First-principles data

Task: estimate the DFT-r2SCAN result for YMgAuO3 (R-3m).
Answer: calculated density 6.70 g/cm3, decomposition energy ΔE_d (compound minus competing phases) 83 meV atom⁻¹ and cohesive energy per atom 5.54 eV/atom

Q: What does DFT-r2SCAN give for CaLa2Fe3Ru3Ge6 (I-4m2)?
A: The calculated density is 7.47 g/cm3, the decomposition energy ΔE_d (compound minus competing phases) is 55 meV atom⁻¹, the cohesive energy per atom is 4.92 eV/atom and the DOS at the Fermi level is 0.40 per eV per atom.

Q: What does r2SCAN+U give for CuTi3O6 (Pmma) (ISPIN = 1)?
A: The calculated density is 4.34 g/cm3 and the DOS at the Fermi level is 0.048 per eV per atom.

Task: estimate the DFT-r2SCAN result for Fe2CoSb3 (P63/mmc).
Answer: calculated density 8.26 g/cm3, decomposition energy ΔE_d (compound minus competing phases) 140 meV atom⁻¹, cohesive energy per atom 3.57 eV/atom and DOS at the Fermi level 0.48 per eV per atom

Q: What does r2SCAN+U give for MnRuO3 (R-3)?
A: The calculated density is 6.23 g/cm3, the decomposition energy ΔE_d (compound minus competing phases) is 55 meV atom⁻¹ and the DOS at the Fermi level is 0.44 per eV per atom.

Task: estimate the r2SCAN+rVV10 result for TlAu3Se2 (P-3m1).
Answer: calculated density 10.05 g/cm3, decomposition energy ΔE_d (compound minus competing phases) 101 meV atom⁻¹ and cohesive energy per atom 3.28 eV/atom

Task: estimate the r2SCANh result for CrNb9O7 (P4/mmm).
Answer: calculated density 7.57 g/cm3 and decomposition energy ΔE_d (compound minus competing phases) 43 meV atom⁻¹

Task: estimate the r2SCAN+rVV10 result for ThCu5Sb3 (Cmcm).
Answer: calculated density 9.00 g/cm3, decomposition energy ΔE_d (compound minus competing phases) 157 meV atom⁻¹, cohesive energy per atom 4.10 eV/atom and DOS at the Fermi level 0.14 per eV per atom

Task: estimate the DFT-r2SCAN result for RaRhCuH6 (Pmmn).
Answer: calculated density 6.28 g/cm3 and cohesive energy per atom 3.09 eV/atom

Q: What does DFT-r2SCAN give for CaIn2O2 (Cm)?
A: The calculated density is 5.97 g/cm3, the decomposition energy ΔE_d (compound minus competing phases) is 42 meV atom⁻¹, the cohesive energy per atom is 4.39 eV/atom and the DOS at the Fermi level is 0.13 per eV per atom.

Q: What does DFT-r2SCAN give for Fe6Ni2Al (R-3)?
A: The calculated density is 7.60 g/cm3, the decomposition energy ΔE_d (compound minus competing phases) is 94 meV atom⁻¹, the cohesive energy per atom is 4.64 eV/atom and the DOS at the Fermi level is 0.77 per eV per atom.

Task: estimate the r2SCAN+U+rVV10 result for trirutile-type lithium hexafluoromolybdate(IV).
Answer: calculated density 3.81 g/cm3 and decomposition energy ΔE_d (compound minus competing phases) -43 meV atom⁻¹

Task: estimate the DFT-r2SCAN result for Cu2NbO4F (P4/nmm).
Answer: calculated density 5.33 g/cm3, decomposition energy ΔE_d (compound minus competing phases) 146 meV atom⁻¹ and cohesive energy per atom 5.10 eV/atom

Task: estimate the DFT-r2SCAN result for RhO2 (P-3m1).
Answer: calculated density 6.40 g/cm3, cohesive energy per atom 4.45 eV/atom and DOS at the Fermi level 0.592 per eV per atom
Experiment gives RhO2 (tetragonal, P42/mnm) a density of 7.2 g/cm³ (298 K).

Q: What does DFT-r2SCAN give for NbPt3Si (I4/mmm)?
A: The calculated density is 14.94 g/cm3, the decomposition energy ΔE_d (compound minus competing phases) is 25 meV atom⁻¹, the cohesive energy per atom is 6.39 eV/atom and the DOS at the Fermi level is 0.30 per eV per atom.

Q: What does DFT-r2SCAN give for NbOF (P-1)?
A: The calculated density is 5.15 g/cm3, the decomposition energy ΔE_d (compound minus competing phases) is 24 meV atom⁻¹ and the cohesive energy per atom is 6.21 eV/atom.